vacuum-separated HfO$_2$ (101) slab containing 6 cation planes and constructed from the tetragonal structure (space group P42/nmc), indexed on a 3.6 × 3.6 × 5.2 Å cell, with 2 H2O taken up on each face, doped with 2 La for Hf and 1 O vacancy per 45 Å² cell, dopants in the second cation layer at the face with the lower vacuum level before doping
functional: r2SCAN on r2SCAN+rVV10 geometries
remark: not checked against measurements; sensitive to the arrangement of H
doping-induced change in the work function difference between faces (initially higher vacuum-level face minus initially lower): 0.20 eV